Simulation summary

Within DFT (r2SCAN), ZnAl2GeN4 in I-42m is found to have a magnetic moment of 0.00 Bohr magnetons per atom.
Within HSE06+D3, Y2Te2Se in #166 is found to have a magnetic moment of 0.00 Bohr magnetons per atom.